First-principles data

Task: estimate the ωB97M-V//r2SCAN+rVV10 result for the reaction O-H* + Hf(MeCp)2Me2 → O-Hf(MeCp)2Me* + CH4 (Hf(MeCp)2Me2 = dimethylbis(methylcyclopentadienyl)hafnium) at a full inhibitor layer of acetic acid (bound by AcOH + OH* → C2H3O2* + H2O; 3.4 per nm²), less one molecule per cell, on amorphous SiO2 surface bearing 4.1 OH groups per nm² (1.45 nm² supercell) (remark: not checked against measurements; an unconfirmed saddle; one patch of a glass that a learned potential made; the slab has a lower form).
Answer: transition-state energy (relative to the separated reactants) -0.14 eV, activation barrier (from the adsorbed state) 0.75 eV and shift of the transition-state energy by the inhibitor (inhibited less uninhibited surface, each at its best site) 0.32 eV